DFT results

La-site Pr (Pr_La) in tetragonal La2Cu2O2TeS (P4mm, no. 99) (site 1b at 0.5 0.5 0.27, in the growth that favours it most) was studied in r2SCAN with HSE06 band edges, where its formation energy with Fermi level at valence band top (charge 0) equals 0.07 eV.